DFT results

1. β-Si₃N₄(0001) surface terminated with 6.0 NH₂ and 6.0 NH per nm², band of the bend of CH bonded to two C and Hf (the 4th highest in wavenumber of 5 such; 2 modes per cell) at the reacting site after the step N-H* + HfCp(NMe2)3 → N-Hf(C5H5)(NMe2)2* + HNMe2, simulation cell of 1.5 nm²: rev-vdW-DF2 (remark: not checked against measurements; the product may have lower forms) per-cell infrared absorption intensity for light polarized normal to the surface 3.2 km/mol
2. Si(100)-(2×1), with one OH and one H on each dimer, and every OH on the same side of the row, band of the antisymmetric C-H stretch of CH3 bonded to N (the lower in wavenumber of 2 such; 4 modes per cell) at the reacting site after the step O-H* + Hf(NEtMe)4 → O-Hf(NEtMe)3* + HNEtMe, 1.2 nm² cell: rev-vdW-DF2 (remark: not checked against measurements; the product may have lower forms) per-cell infrared absorption intensity for light polarized normal to the surface 27 km/mol
3. OH-terminated α-cristobalite SiO₂(101) with 4.9 single Si-OH groups per nm², band of the O-H stretch of hydrogen-bonded OH bonded to Hf and Si (one mode per cell) at the reacting site before the step O-HfCl3* + NH3 → O-HfCl2(NH2)* + HCl (earlier: HfCl4 binds at O-H and loses Cl as HCl), simulation cell of 1.6 nm²: PBEsol (remark: not checked against measurements) per-cell infrared absorption intensity for light polarized normal to the surface 4.0 km/mol
4. dimerized Ge(100)-(2×1) slab with one Ge–OH and one Ge–H bond per dimer (all Ge–OH on the same side of the row), band of the torsion of OH bonded to Ge (2 modes per cell), simulation cell of 1.3 nm²: PBEsol (remark: not checked against measurements; rough, from few k-points) in-plane IR intensity per cell (x + y) 270 km/mol